First-principles data

We ran GGA-PBEsol on Ti4V2CN5 (P3m1, No. 156) and found that its cell volume per atom is 9.1 Å³ per atom.
When Ba4InGa5Si2 (Imm2) is calculated with GAM, the heat of formation is -0.14 eV per atom.
We ran r²SCAN on La2AgCd3 (P-6m2, No. 187) and found that its cell volume per atom is 26.1 Å³ per atom.
When Zr3Ti6CN2 (C2/m) (+0.8% biaxial strain in the (001) plane) is calculated with PET-MAD-S 1.6 (machine-learned potential), the wavenumber of the lowest-lying optical phonon at the Brillouin zone centre (negative if imaginary) is 132.5 cm⁻¹.
When InSiS3 (P-31m, No. 162) ((0001) in-plane biaxial strain of +1%, no out-of-plane cell relaxation) is calculated with r2SCAN+D3(BJ), the computed VBM–CBM gap is 1.55 eV.
When LaIr (R-3m, No. 166) (in the LaCo lattice) is calculated with HSE, the wavenumber of the lowest-lying optical phonon at the Brillouin zone centre (negative if imaginary) is 61.64 cm⁻¹.
When Cd3Hg2SeTe4 (R3m) is calculated with GGA-PBEsol (remark: without LO-TO splitting), the top zone-centre optical mode is 163 cm⁻¹.
We ran optB86b-vdW on Ag3SO4F (P-43m, No. 215) and found that its cell volume per atom is 13.9 Å³ per atom.
We ran HSE on Au4Cu (I4/mmm, No. 139) and found that its density of states within about 0.2 eV of the Fermi energy is 0.213 states/eV per atom.
We ran vdW-DF2 on Mg2VI6 (P-31m, No. 162) and found that its magnetic moment is 0.33 μB/atom.
When Zr2TiAu (P4/mmm, No. 123) (biaxially strained by -1.6% in the (100) plane) is calculated with HSE, the cell volume per atom is 19.7 Å³ per atom.
We ran r2SCAN-L on CsScSe2 (R-3m) and found that its computed direct band gap is 2.209 eV.
We ran r²SCAN on ordered Hf1.5Zr0.5Al (P-3m1, No. 164) and found that its ρλ along the c-axis is 10.25 10⁻¹⁶ Ω m².
We ran GGA-PBEsol on PdAuAgCu (I-4m2, No. 119) and found that its cell volume per atom is 14.9 Å³ per atom.
When CuMgZnAlTe4 (I-4, No. 82) is calculated with DD-RSH-CAM, the computed VBM–CBM gap is 2.68 eV.
When BaRhO2 (Cmcm, No. 63) is calculated with MACE-MPA-0 (machine-learned potential), the wavenumber of the lowest-lying optical phonon at the Brillouin zone centre (negative if imaginary) is -31.48 cm⁻¹.